Simulation summary

compound  symmetry  system  functional  result
NaBiGeO₄  Pnma  -  DFT-r2SCAN  electric field gradient (EFG) Vzz at sodium nuclei 1.01 ×10²¹ V/m²; (Vxx − Vyy)/Vzz at the Na site 0.47; Na quadrupolar coupling constant CQ (absolute value) 2.53 MHz; Na NQR frequency ν_NQR (highest line) 1.31 MHz; electric field gradient (EFG) Vzz at bismuth nuclei 14.1 ×10²¹ V/m²; (Vxx − Vyy)/Vzz at the Bi site 0.60
Na₃SbSe₃  P2₁3  121Sb Mössbauer spectroscopy  r2SCAN+rVV10  chemical isomer shift of antimony with respect to InSb -3.81 mm/s; Sb quadrupole coupling constant 8.67 mm/s; electric field gradient (EFG) Vzz at antimony nuclei -19.8 ×10²¹ V/m²; (Vxx − Vyy)/Vzz at the Sb site 0.00
MgFeP₂O₇  P1̄  -  r2SCAN+U  average Bader volume per Mg atom 5.1 Å³; average Bader volume per Fe atom 11.1 Å³; average Bader volume per P atom 2.8 Å³; average Bader volume per O atom 15.0 Å³
Ca₃Pd₉GeB₂  P3̄m1  -  DFT-r2SCAN  absorptive part of the interband relative permittivity at 3 eV 8.8; absorptive part of the interband relative permittivity at 5 eV 4.6
ScMo₅  C2/m  -  DFT-r2SCAN  ρλ along the worst axis 14.4 ×10⁻¹⁶ Ω m²
Ba₂Pd₆AlP  R3̄m  -  DFT-r2SCAN  volume per atom 21.2 Å³ per atom
Ca₂FeO₄  I4/mmm  -  r2SCAN+U  per-atom electron population of the occupied Fe(3d) states 5.6; centroid of the occupied Fe 3d PDOS (EF = 0) -6.45 eV; per-atom electron population of the occupied O(2p) states 5.2; centroid of the occupied O 2p PDOS (EF = 0) -3.06 eV
TiVGeN  P-3m1  -  DFT-r2SCAN  absorptive part of the interband relative permittivity at 0.5 eV 91; absorptive part of the interband relative permittivity at 0.75 eV 62; absorptive part of the interband relative permittivity at 1 eV 36; absorptive part of the interband relative permittivity at 1.25 eV 31; absorptive part of the interband relative permittivity at 1.5 eV 26; absorptive part of the interband relative permittivity at 2 eV 21